Within r²SCAN, K3AgCO3 in P63/mmc, hexagonal (remark: the magnetic order is undecided) is found to have a net magnetic moment of 0.07 μB/atom.

Hf5S8 in R-3m, rhombohedral was studied in r²SCAN, where its net magnetic moment equals 0.00 μB/atom.

Pt3Si4 in Pnma was studied in r²SCAN, where its net magnetic moment equals 0.00 μB/atom.

Within HSE, Cu2SiO3 in Cmc21, orthorhombic is found to have a net magnetic moment of 0.00 μB/atom.

Rb2PdP2 in Cmcm, orthorhombic was studied in r²SCAN+rVV10, where its net magnetic moment equals 0.00 μB/atom.

half-Heusler ScRhTe was studied in r²SCAN+rVV10, where its net magnetic moment equals 0.00 μB/atom.

Within r²SCAN+rVV10, ordered Hg0.5Cd0.5P2 in Pc, monoclinic is found to have a net magnetic moment of 0.00 μB/atom.

HfZrAl5Si in Pmm2, orthorhombic was studied in r²SCAN, where its net magnetic moment equals 0.00 μB/atom.

Within r²SCANh, KHI2 in Pnnm, orthorhombic is found to have a net magnetic moment of 0.00 μB/atom.

TlScSe2 in P63/mmc, hexagonal was studied in r²SCAN, where its net magnetic moment equals 0.00 μB/atom.

SrCrF5 in C2/c, monoclinic was studied in r²SCAN+U, where its net magnetic moment equals 0.00 μB/atom.

Y3Te4 in R-3m, rhombohedral was studied in vdW-DF-cx, where its net magnetic moment equals 0.00 μB/atom.

Within r²SCAN+rVV10, CuHg2GaTe4 in P-42m is found to have a net magnetic moment of 0.00 μB/atom.

Ba7Sr2Si12O15(CN2)6N8 in P1, triclinic was studied in PBE0, where its net magnetic moment equals 0.00 μB/atom.

Li2MgGe2Te2Se2 in R-3m, rhombohedral was studied in r²SCAN+rVV10, where its net magnetic moment equals 0.00 μB/atom.

LiCd2AlTe4 in Pmn21, orthorhombic was studied in r²SCAN+rVV10, where its net magnetic moment equals 0.00 μB/atom.